c-BN, Zn at an interstitial site / DD-RSH-CAM (remark: a lower state may be missing; the guest may have taken a host atom's site; not converged with the cell's size; this method missed its lab check) / (0/+2) thermodynamic transition level above the valence band edge: 3.08 eV / (0/+2) thermodynamic transition level below the conduction band edge: 3.46 eV / (-2/0) thermodynamic transition level above the valence band edge: 5.51 eV / (-2/0) thermodynamic transition level below the conduction band edge: 1.03 eV
monoclinic HfO2 (P21/c), Mg on Hf's site next to S on O's site, charge 0, on the O site with 3 Hf at 2.04 to 2.14 Å / r2SCAN / Bader atomic charge at a single O site (distance to defect centre: 3.8 Å): -1.29 e / Bader atomic charge at a single O site (distance to defect centre: 4.7 Å): -1.34 e
Hf0.25Zr0.75O2:La (6.25 cat%) in the monoclinic P21/c phase with compensating V_O on 1.56% of sites, 0 GPa, Zr23Hf7La2O63 quasirandom supercell, single configuration / PBEsol / orientationally averaged static dielectric constant, clamped cell: 20.9 / smallest principal static relative permittivity, strain-clamped: 17.3 / intermediate principal clamped static permittivity ε^S: 21.9 / highest principal component of the static clamped-strain permittivity: 23.4
zinc-blende GaAs (F-43m), Na on Ga's site, charge -1, spin 1/2, about C3v symmetry, nucleus: As with 4 Ga at 2.45 to 2.46 Å, 3.59 Å from the atom with the most spin, mean of 3 alike / HSE06 (remark: the isotropic part lacks core polarization; in a test radical the isotropic part was over 25% off the all-electron value) / ⁷⁵As isotropic hyperfine coupling constant a_iso: 32.5 MHz / b(⁷⁵As) (anisotropic hf term, A∥ = a + 2b): 18.9 MHz